WPO$_{4}$F (C2/c), neutral vacancy on the fluorine sublattice (V$_\text{F}$), 28-atom cell; BEEF-vdW; DOS near E$_{F}$ (about ±0.4 eV): 0.494 states/eV per atom
Pa$_{3}$As$_{4}$ (I$\bar{4}$3d); DFT-HSE06; DOS near E$_{F}$ (about ±0.4 eV): 0.982 states/eV per atom
Pd2Al, (001) film, about 15 Å thick, with Ag for the outermost Pd; DFT-PBEsol (remark: doubtful); DOS near E$_{F}$ (about ±0.2 eV): 0.367 states/eV per atom
RbSO4F (P-1, #2), N_O (site 4 of 4), 1 out of 16; DFT-HSE06; theoretical electronic gap between occupied and empty levels: 3.994 eV; M$_{tot}$ per cell: 1 Bohr magnetons; maximum local spin moment: 0.489 Bohr magnetons
NiRh$_{4}$Sr$_{2}$Sb$_{3}$ (P$\bar{4}$m2), neutral vacancy on the antimony sublattice (V$_\text{Sb}$) (4-fold site), 30-atom cell, from the pure elements; r2SCAN+rVV10 (remark: doubtful: it includes the strain energy of another functional's geometry); formation energy: 3.06 eV
Heusler AlCo$_{2}$Nb(110) surface (Fm$\bar{3}$m), 4.2 Å film; DFT-r2SCAN; DOS near E$_{F}$ (about ±0.2 eV): 0.821 states/eV per atom; degree of spin polarisation around E$_{F}$: 2.09 %; maximum local spin moment: 0.739 Bohr magnetons
FeCo$_{2}$Si (Fm$\bar{3}$m); PBEsol+DMFT; maximum long-time d-shell magnetic moment in the paramagnetic phase: 2.514 Bohr magnetons; max. instantaneous d moment: 2.721 Bohr magnetons
ordered Sn$_{0.25}$Ge$_{0.6875}$Si$_{0.0625}$ (P3m1), neutral vacancy on the germanium sublattice (V$_\text{Ge}$) (site 9 of 11), 48-atom cell, from the pure elements; MACE-MPA-0 (machine-learned potential) (remark: doubtful: a label or description may not fit the structure that was computed); formation energy: 0.90 eV
Pb$_{3}$SnRh$_{2}$ (Fmm2); CHGNet 0.3.0 (machine-learned potential); mixing energy relative to RhSn$_{2}$ and RhPb$_{2}$ in the I4/mcm structure: -27.90 meV atom⁻¹
CsPO$_{2}$H$_{2}$ (Pnma); DFT-HSE06; theoretical largest energy gap near the Fermi level: 6.663 eV; theoretical electronic gap between occupied and empty levels: 6.663 eV
B11 AuTi; r2SCAN+SOC; DOS near E$_{F}$ (about ±0.2 eV): 0.509 states/eV per atom; Fermi-surface average of v$_{F}$: 4.314 10⁵ m/s
Ga$_{4}$YLaCa$_{2}$SiGe$_{3}$ (Cm); DFT-r2SCAN; volume: 22.4 Å³ per atom
ScZrSi (P31m); DFT-HSE06; DOS near E$_{F}$ (about ±0.4 eV): 0.756 states/eV per atom
AlCu$_{2}$Ca (P6$_{3}$/mmc), neutral vacancy on the copper sublattice (V$_\text{Cu}$), 32-atom cell; DFT-r2SCAN; DOS near E$_{F}$ (about ±0.4 eV): 0.443 states/eV per atom
Ba2TaO4 (I4/mmm), (001) surface, 6.6 Å film; MGGAC; theoretical energy band gap: 0.00 eV
ordered Ge$_{0.375}$Si$_{0.625}$ (P2/m); DFT-r2SCAN; a: 6.761 Å; cell length b: 3.906 Å; lattice parameter c: 12.94 Å
gadolinium orthovanadate, film with its surfaces parallel to the (100) planes, about 7 Å thick, with Se for the outermost O; DFT-HSE06; electron affinity χ: 4.33 eV
ZrCuCsSe$_{3}$ (Cmcm), neutral copper-on-selenium antisite (Cu$_\text{Se}$) (4-fold site), 36-atom cell, from the pure elements; vdW-DF-cx (remark: doubtful: it includes the strain energy of another functional's geometry); formation energy: 3.82 eV
MgScIrPt (P4mm), Cd substituting for Mg, 1 in 8; DFT-r2SCAN; DOS near E$_{F}$ (about ±0.4 eV): 0.242 states/eV per atom
GaIn$_{5}$Se$_{3}$S$_{3}$ (P3m1); HSE06+D3; theoretical largest energy gap near the Fermi level: 1.487 eV; theoretical electronic gap between occupied and empty levels: 1.487 eV
CsCl-type cobalt monoaluminide, mercury dopant on an aluminum site (Hg$_\text{Al}$), 1 in 16; DFT-PBEsol; DOS near E$_{F}$ (about ±0.4 eV): 0.501 states/eV per atom
MgLa4Co (F-43m), Ir substituting for Co, 1 in 4; DFT-PBEsol; DOS near E$_{F}$ (about ±0.4 eV): 1.113 states/eV per atom
Rb2LiAlH6 (Fm-3m), (110) surface, 5.6 Å film; DFT-PBEsol; ionization potential (IP): 4.12 eV
Ir$_{4}$FeRu (Pmmm), neutral ruthenium-on-iridium antisite (Ru$_\text{Ir}$) (next to 4 Fe, 7 Ir and 1 Ru), 36-atom cell, from the pure elements; DFT-PBEsol; formation energy: 0.12 eV
Ni$_{2}$Co$_{2}$Hf$_{3}$Si$_{5}$ (Pmm2), neutral interstitial hydrogen (H$_\text{i}$), 24-atom cell; DFT-r2SCAN; DOS near E$_{F}$ (about ±0.4 eV): 0.442 states/eV per atom
ScSrAs (P4/nmm), neutral scandium-on-arsenic antisite (Sc$_\text{As}$), 48-atom cell, from the pure elements; r2SCAN+rVV10; formation energy: 5.40 eV
Sc$_{3}$TeSe(010) surface (P2$_{1}$/m), 7.8 Å film; rev-vdW-DF2 (remark: doubtful: it includes the strain energy of another functional's geometry); surface energy: 1.15 J m⁻²
CoAgCu (C2/m), (001) surface, 13.5 Å film; DFT-PBEsol; E$_{vac}$ − E$_{F}$: 4.30 eV
ordered PtSe$_{0.5}$S$_{0.5}$ (P4$_{2}$); SCAN (remark: doubtful: it includes the strain energy of another functional's geometry); formation energy: -0.43 eV/atom
InZnHf$_{4}$C$_{2}$ (P$\bar{6}$m2); DFT-HSE06; DOS near E$_{F}$ (about ±0.4 eV): 0.365 states/eV per atom
La$_{6}$PSb$_{5}$(010) surface (C2/m), 20.3 Å film; r2SCAN+SOC (remark: doubtful: it includes the strain energy of another functional's geometry); surface energy: 0.98 J m⁻²
NbTi2SnS8 (C2), sheet, 3 layers; HSE06+D3(BJ); DOS near E$_{F}$ (about ±0.2 eV): 0.260 states/eV per atom